{"compound": "Cu2Co3Ni3", "space_group": "P4mm", "method": "SCAN", "magnetization M [μ_B/atom]": 0.93}
{"compound": "NbLaBa₂O₆", "space_group": "C2/m, no. 12", "system": "(001)-plane biaxial strain: -1.2%", "method": "DFT (PBEsol)", "directionally averaged hole effective mass (harmonic mean) [m_e]": 2.645, "energy relative to the unstrained structure [meV per atom]": 2.435, "⟨σ_∥⟩ (tension positive) [GPa]": -2.079}
{"compound": "NiCoTiSi₆", "space_group": "P3m1, no. 156", "system": "uniaxially strained by +2% along [112̄0]", "method": "DFT-LDA", "electronic density of states near the Fermi level (within about 0.2 eV) [states/eV per atom]": 0.274}
{"compound": "Zn₄SnS₃Se₂", "space_group": "R3m, no. 160", "method": "hybrid DFT (HSE06)", "calculated direct band gap [eV]": 1.420}